Task: estimate the MACE-MPA-0 (machine-learned potential) result for an As dopant on a P site (next to 4 Sc, 4 Ti and 1 Zr) in tetragonal ScZrTi₂P₂ [I4mm] (substitution level 1/10).
Answer: substitution energy 0.44 eV

Q: What does HSE06 give for Cd substituting for Bi in Y4Bi3 [I-43d] (1 in 12)?
A: The substitution energy is 1.55 eV.

Task: estimate the TM result for a Cl dopant on a Te site in trigonal Y₆RhTe₂ [P31m] (substitution level 1/6) (remark: doubtful: it includes the strain energy of another functional's geometry).
Answer: substitution energy 1.11 eV

Q: What does r²SCAN give for a Ga dopant on a Si site (site 4 of 7) in orthorhombic SnGe₂Si₇ [Imm2] (substitution level 1/35) (remark: doubtful)?
A: The substitution energy is 0.24 eV.

Q: What does mBEEF give for Si substituting for Ge in K3H2GeNO3 [P-1] (1 in 4) (remark: doubtful: it includes the strain energy of another functional's geometry)?
A: The substitution energy is -3.28 eV.

Task: estimate the r²SCAN result for a Sb dopant on a Bi site in cubic Bi₂Pd [Fm3̄m] (substitution level 1/16).
Answer: substitution energy -0.02 eV

Task: estimate the r²SCAN result for P substituting for N (site 3 of 3) in WMo4N5 [P-6m2] (1 in 20).
Answer: substitution energy 1.14 eV

Q: What does HSE06 give for Cu substituting for Ni in ZrNiBi [F-43m] (1 in 8)?
A: The substitution energy is 1.66 eV.

Q: What does rVV10 give for Au substituting for Ni in CuAl2-type Ta2Ni [I4/mcm] (1 in 8) (remark: doubtful: it includes the strain energy of another functional's geometry)?
A: The substitution energy is 1.21 eV.

Q: What does PET-OMat-S (machine-learned potential) give for As substituting for Sb in Ba2SbTe5 [I4mm] (1 in 4)?
A: The substitution energy is 0.29 eV.

Q: What does r²SCAN give for a Co dopant on a Cu site in trigonal AuCu [P3̄m1] (substitution level 1/18)?
A: The substitution energy is 0.52 eV.

Task: estimate the LDA result for Mn substituting for Ir in NaPbIrH6 [F-43m] (1 in 4) (remark: doubtful: it includes the strain energy of another functional's geometry).
Answer: substitution energy 2.57 eV